First-principles data

With rev-vdW-DF2, we obtain for the reaction Al(CH3)Br* → AlBr* + CH3* on Al-terminated Al3Ti(110) (remark: this method puts whole depositions too far uphill) a ΔE of reaction with adsorbates at infinite separation of 0.51 eV.